DFT results

crystal, symmetry, system, functional, remark, result
ordered LuTe0.5S0.5, R3m, -, PBEsol, "doubtful: the average over energy may be far from the value at the Fermi level itself, and can even change the other way", DOS near E_F (about ±0.2 eV) 0.150 states/eV per atom
BaAlZn2, Fm-3m, -, WC, -, average Fermi velocity 8.746 10⁵ m/s
AlBN2, P-4m2, -3% uniaxial strain along [100], rVV10, -, calculated energy gap 2.48 eV
Hf3TiCN3, Pmmm, -, MS0, -, V/N 11.2 Å³/atom
RuRhNiAl3, P4mm, -, SevenNet-l3i5 (machine-learned potential), -, formation enthalpy -0.85 eV/atom
RhPt5, C2/m, +3.6% uniaxial strain along [100], PBEsol, -, lowest zone-center optical phonon frequency (negative if imaginary) 82.40 cm^-1
Hf3In, Pm-3n, -, r2SCAN, -, calculated energy gap 0.00 eV
CsNbCl6, R-3, at 8 GPa, PBEsol, -, calculated energy gap 1.81 eV